Computed values

We ran rev-vdW-DF2 on c-[C(C(C)(CH))CHCHC(CH₂)CHCH] adsorbed on Ru(0001) and found that its nearest-neighbour C_ads–Ru_surf distance is 1.99 angstrom and its length of the longest C-C bond within the adsorbed species is 1.48 angstrom.